First-principles data

When the (0 0 1) Nb3Mo3Hg surface (space group P4/nmm, tetragonal) is calculated with DFT (r2SCAN), the work function is 4.26 eV.
We ran r²SCAN+rVV10 on the (010) surface of Sr4Pt (space group Cmce) and found that its work function is 2.60 eV.
We ran DFT (r2SCAN) on the (111) surface of TiFeOs2Al2 (space group Cmmm) and found that its work function is 4.05 eV.
We ran DFT (r2SCAN) on the (1 0 1) Fe3C-type Pt3Si surface and found that its work function is 5.40 eV.